orthorhombic V₂Rh₅Ir (Amm2, no. 38) / r²SCAN / energy of formation -0.45 eV/atom
PdZr2Te4 (C2/m) / r2SCAN+rVV10 / energy of formation -0.92 eV/atom
monoclinic CsKFe₂Cl₈ (C2/m, no. 12) / r2SCAN+U+rVV10 / energy of formation -1.49 eV/atom
DyMgPd (P-62m) / r²SCAN / energy of formation -0.70 eV/atom
rhombohedral AmCm₄O₁₀ (R-3m, no. 166) / r²SCAN / energy of formation -3.05 eV/atom
NaErP2S6 (P-1) / r²SCAN / energy of formation -1.08 eV/atom
CsNd2CuSe4 (Cmcm) / r2SCAN+rVV10 / energy of formation -1.76 eV/atom
tetragonal SrYIn (P4/nmm, no. 129) / r²SCAN / energy of formation -0.43 eV/atom
tetragonal CsRb₃H₄ (I4/mmm, no. 139) / r2SCAN+rVV10 / energy of formation -0.28 eV/atom
Ca4IrGa3 (Pmm2) / r²SCAN / energy of formation -0.53 eV/atom
rhombohedral boron subphosphide (R-3m, no. 166) / r²SCAN / energy of formation -0.33 eV/atom; vs expt.: formation enthalpy = -129.7 kJ/mol, or -0.19204 eV/atom (298 K, from white phosphorus; uncertainty up to 25 kcal/mol; assumed Debye temperature used, vapour equilibrium)
monoclinic CsSrPS₄ (P2₁/m, no. 11) / r2SCAN+rVV10 / energy of formation -1.41 eV/atom
orthorhombic Mg₂RhTe (Cmcm, no. 63) / r²SCAN / energy of formation -0.64 eV/atom
orthorhombic ScZrCo₂Al (Imm2, no. 44) / r²SCAN / energy of formation -0.38 eV/atom
rhombohedral Ba₈RhAs₃Br₄ (R-3m, no. 166) / r2SCAN+rVV10 / energy of formation -1.70 eV/atom
triclinic ZnMn₃O₁₀ (P-1, no. 2) / r2SCAN+U+rVV10 / energy of formation -1.37 eV/atom
monoclinic La₄OsRhCl₂ (P2/m, no. 10) / r2SCAN+rVV10 / energy of formation -1.28 eV/atom
V7W (R-3m) / r²SCAN / energy of formation -0.02 eV/atom
RbB3O5 (P212121) / r²SCAN / energy of formation -2.58 eV/atom
Co2Te3O7(SeO3) (Pnma) / r2SCAN+U / energy of formation -1.18 eV/atom
monoclinic MoSBr₃ (C2/c, no. 15) / r2SCAN+U+rVV10 / energy of formation -0.57 eV/atom
hexagonal Sr₂CuAuSb₂ (P-6m2, no. 187) / r2SCAN+rVV10 / energy of formation -0.90 eV/atom
orthorhombic TlBa₂Ca₃Cu₄O₁₁ (Pmm2, no. 25) / r²SCAN / energy of formation -1.90 eV/atom
orthorhombic ditellurium bromide (Pnma, no. 62) / r2SCAN+rVV10 / energy of formation -0.18 eV/atom; vs expt.: Te2Br (phase not stated): formation enthalpy = -48.2 kJ/mol, or -0.167 eV/atom (298 K, e.m.f. of galvanic cells)